Computed values

1. single Co adatom on Ta(110) with W in a quarter of its top layer: transition-state theory on PBEsol with r²SCAN+rVV10's prefactor (remark: not checked against measurements; functionals disagree on its spin; the added element's arrangement is assumed) k_hop per path along the easiest direction (T = 25 °C) 0.0058 s⁻¹, k_hop per path along the easiest direction (T = 100 °C) 5.3 s⁻¹, k_hop per path along the easiest direction (T = 250 °C) 12000 s⁻¹, k_hop per path along the easiest direction (T = 400 °C) 910000 s⁻¹
2. alpha-Al2O3 [R-3c], N_O–Ga_Al center, charge +2, spin 1/2, about C1 symmetry, nucleus: O with 4 Al at 1.84 to 2.01 Å, 2.41 Å from the atom with the most spin: PBEsol on HSE06 geometries isotropic hyperfine interaction with the oxygen-17 nucleus -9.32 MHz, uniaxial hyperfine constant b of the oxygen-17 nucleus (A∥ = a + 2b) -16.8 MHz, quadrupolar coupling constant χ of oxygen-17 1.90 MHz, site spin magnetisation (Voronoi-cell integration) 0.100 electrons
3. (101) face of alpha-cristobalite SiO2 carrying 4.9 hydroxyls per square nanometre as single silanols, C atom (in C5H5FeO3; bonded to H, 2 C and Fe; one of 3 alike) of the adsorbed product of the step O-Fe(C5H5)* + O3 → O-Fe(C5H5O3)* (earlier: FeCp2 binds at O-H and loses Cp as CpH), θ = 0.61 nm⁻²: r²SCAN+rVV10 (remark: the product may have lower forms) internuclear distance of the carbon-hydrogen bond 1.08 angstrom, C-C bond length (min) 1.42 angstrom, longest C–C bond length 1.51 angstrom, internuclear distance of the carbon-iron bond 2.04 angstrom, height relative to the topmost heavy atom of the surface before adsorption 2.0 angstrom
4. zb-Al0.67Sc0.33N:Zn,Hf with Zn on 8.33% and Hf on 8.33% of cation sites, cell and ions relaxed to zero stress, single Al24Sc16Hf4Zn4N48 SQS cell: HSE06 on r²SCAN+rVV10 geometries (remark: not checked against measurements) relative energy (wurtzite phase = 0) 126.8 meV per formula unit
5. diamond cubic Si [Fd-3m], Ge on Si's site next to Te on Si's site, net spin 0 μB at charge +2 and 1 μB at charge +1: DFT (r2SCAN) (remark: such energies were too low in their lab check) vertical emission energy for recombination of a conduction band electron with the defect in charge state +2 0.34 eV, vertical defect-to-conduction-band transition energy, initial charge +1 0.38 eV, vertical emission energy for radiative capture of a hole by the defect in charge state +1 0.39 eV, E_abs for hole photoemission to the valence band from q = +2 (vertical) 0.44 eV
6. the aqueous cleavage of the Ge-Ge bond of Ge(OGeH3)3-GeH3 (a cluster model of germanium under its native oxide) by HF2⁻, 3 further explicit waters, etchant at 1 mol/L, associative path: ωB97M-V/SMD//B3LYP-D4 (remark: this method missed its lab check; the change with temperature is unreliable; rough, as its top isn't a saddle; ωB97M-V's barriers for Ge and SiGe are far above those from measured etch rates) Gibbs energy of activation at 80 °C taken as the largest increase from the reactants or any preceding minimum 149.9 kJ/mol, log10(k_Eyring/s⁻¹) per bond at 80 °C with 1 mol/L etchant -9.3
7. Os [P63/mmc], in tension along [10-10], other stresses relaxed: DFT (r2SCAN) lateral strain ε_lat normal to the plane containing the load axis and [-12-10] at 1% longitudinal tensile strain -0.2 %, lateral strain ε_lat normal to the plane containing the load axis and [-12-10] at 2.5% longitudinal tensile strain -0.5 %, lateral strain ε_lat normal to the plane containing the load axis and [-12-10] at 5% longitudinal tensile strain -1.1 %, lateral strain ε_lat normal to the plane containing the load axis and [-12-10] at 7.5% longitudinal tensile strain -1.7 %, lateral strain ε_lat normal to the plane containing the load axis and [-12-10] at 10% longitudinal tensile strain -2.3 %, lateral strain ε_lat normal to the plane containing the load axis and [-12-10] at 12.5% longitudinal tensile strain -3.0 %
8. fluorinated monoclinic HfO2(-111) surface at a F coverage of 18.3 nm⁻², reaction Hf* + 4 F* + Si(CH3)3(OCH3)(g) → Hf vacancy + HfF3(OCH3)(g) + SiF(CH3)3(g) at a top Hf atom (originally bonded to 6 F; already out on the surface, 6.3 Å from its lattice site), for a reconstructed variant of the surface, lateral cell area 1.31 nm²: ωB97M-V//r²SCAN+rVV10 (remark: r2SCAN+rVV10 missed its lab check on which materials etch; the surface has many rebuilt forms, and lower ones may exist; the surface is metastable, as it has a lower form) ΔE_rxn per atom removed (overall reaction) 2.41 eV
9. initially clean rutile GeO2(110) with 1.9 O atoms per nm² each replaced by 2 Br atoms, 1.07 nm² surface cell: RPBE//r²SCAN+rVV10 (remark: sensitive to the slab's thickness) ΔE_vac vs. the unmodified surface (referenced to the potential deep in the slab) -0.14 eV
10. an S vacancy with added H near the interface of amorphous HfO2 on monolayer WS2, 1.5 Å into the monolayer WS2 from interface 1: HISS (remark: one site in one model; shallow levels aren't counted; the passivant doesn't stay bonded at the defect; its depth differs with its charge) thermodynamically stable charge state for a Fermi energy at the VBM of single-layer WS2 1 e, energetically most favourable defect charge with the Fermi level at the CB edge of a single WS2 layer -1 e
11. monoclinic HfO2, Lu_Hf–C_O center, charge 0, spin 1/2, on the O site with 3 Hf at a mean 2.08 Å, about C1 symmetry, nucleus: Lu with 6 O at 2.15 to 2.33 Å, part of the defect, 2.86 Å from the atom with the most spin: DD-PBE0 on HSE06 geometries (remark: the isotropic part lacks core polarization) isotropic ¹⁷⁵Lu hyperfine coupling a -9.91 MHz, anisotropic ¹⁷⁵Lu hyperfine constant b (A∥ = a + 2b) -1.07 MHz
12. AlSc [Pm-3m], argon diffusing interstitially: PBEsol on rescaled r²SCAN geometries (remark: not checked against measurements; the whole cell distorts at a saddle, so it may depend much on the cell's size) classical energy barrier to three-dimensional migration (no ZPE) 0.75 eV, Em for 3D diffusion (incl. r2SCAN ZPE) 0.74 eV
13. reaction AlH3(N(CH3)3)* → AlH2(N(CH3)3)* + H* on Al/Sc-terminated Al3Sc(111) precovered with 2.5 Me-amd per nm², 2.03 nm² cell, Me-amd: N,N'-dimethylacetamidinate: harmonic transition-state theory on r²SCAN+rVV10//rev-vdW-DF2 (remark: the same calculation in rev-vdW-DF2 missed its lab check on clean surfaces' barriers; the layer rearranges into a higher form than its reference, and a lower one may exist; it may split as it lands; may be too fast, as any rise to the separated fragments isn't counted) log10 of the rate constant of the forward reaction in s⁻¹ at 200 °C 12.6, log10 of the rate constant of the forward reaction in s⁻¹ at 300 °C 12.6, log10 of the rate constant of the forward reaction in s⁻¹ at 400 °C 12.7
14. Zn2SnO4 (P4122) doped with Ti on 3.12% of the Zn sites (7.7×10²⁰ cm⁻³), uncharged dopants in a regular array, each next to 6 oxygen atoms, r2SCAN lattice as before doping, SOC ignored: DFT (r2SCAN) (remark: not checked against measurements) band-center energy of the second-lowest Ti d level in the majority-spin conduction band, referenced to the VBM 3.80 eV, bottom of the second-lowest majority-spin Ti d level in the conduction band above the valence band edge 3.61 eV, upper edge of the second-lowest majority-spin Ti d resonance in the conduction band relative to the VBM 3.90 eV, occupation of the second-lowest majority-spin Ti d level in the CB 0.0 %, Ti weight of the second-lowest majority-spin Ti d level in the CB 77 %
15. bare Mo(110), surface Mo atom (bonded to 10 Mo, and to 2 C and Co of the adsorbate; 0.2 Å below the adsorbate-free surface's top heavy atom) beside intact adsorbed Co(CO)3(NO), coverage 0.89 per nm²: r²SCAN ΔSCF on r²SCAN+rVV10 geometries (remark: its lab check passed, but had no case like this) Mo 3d5/2 binding energy (referenced to the Fermi level, calibrated to one measured line) 227.39 eV, Mo 3d5/2 chemical shift referenced to the substrate's own Mo 3d5/2 line -0.51 eV, Mo 3d5/2 initial-state shift vs. the substrate line -0.49 eV, core-hole screening contribution to the Mo 3d5/2 BE shift relative to the substrate signal -0.02 eV
16. 4H-SiC, C_i–S_C center, at the k site of the C sublattice, magnetization 1 μB (charge state +3) and 0 μB (charge state +2), metastable geometry in charge state +2: hybrid DFT (HSE06) (remark: the pair isn't bound at some charges; other motions may carry the capture; such barriers missed their lab check, and real ones can be far lower) Marcus electron-capture barrier, q = +3 1.05 eV
17. Mo3Al [Pm-3n], Cr migration by the vacancy mechanism, on Mo's site, paired with a vacancy of Mo: PBEsol on r²SCAN geometries (remark: not checked against measurements; an upper bound; activation energies built on it missed their lab check) migration barrier in all three dimensions 3.16 eV, maximum saddle-point energy of the dopant-moving jumps, with the lowest dopant–vacancy pair as zero 3.07 eV
18. SiO2/GaN(1-100) interface with a nearby oxygen vacancy, site with bonds to 2 Si in the amorphous SiO2 layer, 5.4 Å from interface 1, EF at the top of the GaN valence band, with respect to O2 molecules: HISS (remark: one site in one model; not checked against measurements) formation energy (q = +2) 2.79 eV, formation energy (q = +1) 4.83 eV, formation energy (q = 0) 5.37 eV
19. low-density a-InGaZnO4 (ρ = 5.24 g/cm³), O atom (neighbours Ga at 1.80 Å (which has 4 O), Zn at 1.96 Å (2 O), In at 2.07 Å (6 O); 2.76 Å from the defect) at an O vacancy with one H 2.4 Å away (charge -1; as H on metal; the missing O was bonded to 1 Ga and 2 Zn; the metals nearest to the vacant site are Zn at 1.5 Å, Ga at 1.6 Å, Zn at 1.6 Å, Zn at 3.5 Å and Ga at 3.6 Å): DFT (r2SCAN) (remark: such values missed their lab check; a learned potential made the glass; metals trap two of the electrons, and in HSE06 such forms are almost never as stable as charge +1) ¹⁷O quadrupolar coupling constant C_Q 5.01 MHz, quadrupole asymmetry parameter η 0.62
20. amorphous-phase Ga2O3, Ga atom (neighbours O at 1.91, 1.91, 1.92 and 1.99 Å; H at 1.64 Å; nearest metal Ga at 2.75 Å; 1.64 Å from the defect) at an O vacancy with one H 2.6 Å away (charge -1; as H on metal; the missing O was bonded to 4 Ga; the metals nearest to the vacant site are Ga at 1.5 Å, Ga at 1.8 Å, Ga at 2.3 Å, Ga at 2.3 Å and Ga at 3.3 Å): DFT (r2SCAN) (remark: not checked against measurements; a learned potential made the glass; metals trap two of the electrons; without the cell's charged background, about 0.2 eV higher per unit of positive charge; with the core hole its sign may differ) initial-state gallium 1s core-electron binding energy minus its mean value in the film without defects -0.09 eV, initial-state Ga 1s core-level binding energy shift relative to the same atom in the defect-free structure -0.55 eV
21. gas-phase dissociative electron attachment e⁻ + Y(iPr)Cl2 → Y(iPr)Cl⁻ (rearranged) + Cl: PBE0-D3(BJ)//ωB97X-D3(BJ) (remark: not checked against measurements) thermodynamic threshold (T = 0 K) 4.42 eV
22. amorphous indium gallium zinc oxide with an atomic ratio of In:Ga:Zn = 5:1:3, In atom (neighbours O at 2.07, 2.09, 2.09, 2.16 and 2.24 Å; nearest metal Zn at 2.98 Å; 2.87 Å from the defect) at interstitial H (charge +1; as a hydroxyl; nearest metals Ga at 2.5 Å, In at 2.6 Å, In at 2.6 Å, In at 2.9 Å and In at 3.1 Å): DFT (r2SCAN) (remark: not checked against measurements; a learned potential made the glass; without the cell's charged background, about 0.2 eV higher per unit of positive charge; with the core hole its sign may differ) initial-state indium 1s core-electron binding energy minus its mean value in the film without defects 0.15 eV, initial-state In 1s core-level binding energy shift relative to the same atom in the defect-free structure 0.40 eV
23. reaction SiHCl3* → SiHCl2* + Cl* on Si-terminated CoSi2(111) precovered with 3.4 acac per nm², 1.49 nm² cell, acac: acetylacetonate: harmonic transition-state theory on RPBE//rev-vdW-DF2 (remark: the layer has a lower arrangement that the search missed; the barrier may be too high, as the path starts above the reactants' lowest state; counts from the reactant's rearranged layer; the top may be too high, as its layer is in a higher form than the reactant's; the barrier may be too low, as DFT didn't follow the whole path) log10 of the reactive uptake coefficient at 300 °C, excluding site blocking by the layer -29.1
24. clean AlN(10-10) surface, F atom (bonded to C, and to Al of the surface; F-C 1.43 Å, F-surface Al 1.97 Å) of intact adsorbed hexafluoroacetylacetone (enol), θ = 1.08 nm⁻²: HSE06 ΔSCF on r²SCAN+rVV10 geometries (remark: not checked against measurements; at best metastable, as a reacted form is lower) ΔEB(F 1s) vs. F bonded to C in gas-phase Hhfac, mean of 3 alike atoms -0.65 eV